PBEsol run on NaAl11N12 (No. 1), dopant pair: middle (remark: doubtful: the cell, or its vacuum, may be too small for this result) finished: defect–defect interaction energy (negative if attractive) = -0.229 eV